DFT results

baddeleyite (zirconium(IV) oxide), point defect Cr_Zr, charge -2, spin 2, about C1 symmetry, nucleus: O with 3 Zr at 2.06 to 2.18 Å, 2.8 Å from the atom with the most spin
functional: HSE06
¹⁷O A-tensor eigenvalue of smallest magnitude: -2.74 MHz
¹⁷O principal hyperfine coupling constant (middle by magnitude): -2.87 MHz
oxygen-17 hyperfine interaction tensor eigenvalue farthest from zero: -5.35 MHz
core contribution to the ¹⁷O Fermi contact term: 0.37 MHz

monoclinic gallium sesquioxide, Ti_Ga–O_i pair, charge 0, spin 1/2, on the Ga site with 6 O at a mean 2.00 Å, about C1 symmetry, nucleus: O with 3 Ga at 1.84 to 1.93 Å, 2.24 Å from the atom with the most spin
functional: HSE06
remark: this charge is never the stable one
¹⁷O A-tensor eigenvalue of smallest magnitude: -15.2 MHz
¹⁷O principal hyperfine coupling constant (middle by magnitude): -15.7 MHz
oxygen-17 hyperfine interaction tensor eigenvalue farthest from zero: -64.4 MHz
core contribution to the ¹⁷O Fermi contact term: 13.4 MHz

hexagonal lanthanum sesquioxide, Hf_La–v_La pair, charge -1, spin 1/2, about C1 symmetry, nucleus: O with 1 O at 2.20 Å and 5 La at 2.50 to 2.86 Å, with the most spin
functional: HSE06
remark: this charge is never the stable one; not fully relaxed
¹⁷O A-tensor eigenvalue of smallest magnitude: -5.88 MHz
¹⁷O principal hyperfine coupling constant (middle by magnitude): -7.11 MHz
oxygen-17 hyperfine interaction tensor eigenvalue farthest from zero: -253 MHz
core contribution to the ¹⁷O Fermi contact term: 72.2 MHz

monoclinic hafnium(IV) oxide (P21/c, monoclinic), N_O–Zr_Hf pair, charge 0, spin 1/2, on the O site with 3 Hf at a mean 2.08 Å, about C1 symmetry, nucleus: O with 3 Hf at 2.05 to 2.13 Å, 2.79 Å from the atom with the most spin
functional: HSE06
remark: this charge is never the stable one
¹⁷O A-tensor eigenvalue of smallest magnitude: -2.30 MHz
¹⁷O principal hyperfine coupling constant (middle by magnitude): -2.51 MHz
oxygen-17 hyperfine interaction tensor eigenvalue farthest from zero: -16.1 MHz
core contribution to the ¹⁷O Fermi contact term: 3.62 MHz

alpha-quartz silicon(IV) oxide (P3221, trigonal), Ga_Si–Sn_Si pair, charge 0, spin 1/2, about C1 symmetry, nucleus: O with 1 Ga at 1.98 Å and 1 Sn at 2.00 Å, with the most spin
functional: HSE06
¹⁷O A-tensor eigenvalue of smallest magnitude: 87.0 MHz
¹⁷O principal hyperfine coupling constant (middle by magnitude): 91.5 MHz
oxygen-17 hyperfine interaction tensor eigenvalue farthest from zero: -305 MHz
core contribution to the ¹⁷O Fermi contact term: 113 MHz

alpha-aluminum(III) oxide, C_O–Y_Al pair, charge -1, spin 1/2, about C1 symmetry, nucleus: O with 3 Al at 1.81 to 1.95 Å and 1 Y at 2.12 Å, 4.2 Å from the atom with the most spin
functional: HSE06
¹⁷O A-tensor eigenvalue of smallest magnitude: -7.16 MHz
¹⁷O principal hyperfine coupling constant (middle by magnitude): -7.23 MHz
oxygen-17 hyperfine interaction tensor eigenvalue farthest from zero: -15.5 MHz
core contribution to the ¹⁷O Fermi contact term: 2.08 MHz

zinc monoxide, Ag_Zn–v_O pair, charge 0, spin 1/2, about Cs symmetry, nucleus: O with 4 Zn at 1.94 to 2.00 Å, 4.35 Å from the atom with the most spin, mean of 2 alike
functional: HSE06
remark: this charge is never the stable one
¹⁷O A-tensor eigenvalue of smallest magnitude: -7.13 MHz
¹⁷O principal hyperfine coupling constant (middle by magnitude): -7.17 MHz
oxygen-17 hyperfine interaction tensor eigenvalue farthest from zero: -19.0 MHz
core contribution to the ¹⁷O Fermi contact term: 3.09 MHz

bixbyite diindium trioxide, N_O–N_O pair, charge +2, spin 1, about C2 symmetry, nucleus: O with 4 In at 2.16 to 2.23 Å, 2.83 Å from the atom with the most spin, mean of 2 alike
functional: HSE06
¹⁷O A-tensor eigenvalue of smallest magnitude: -4.25 MHz
¹⁷O principal hyperfine coupling constant (middle by magnitude): -5.62 MHz
oxygen-17 hyperfine interaction tensor eigenvalue farthest from zero: -9.47 MHz
core contribution to the ¹⁷O Fermi contact term: 1.62 MHz